formula; space group; theory; calculated band gap Eg [eV]
TaWO4; P-421m, tetragonal; HSE; 0.00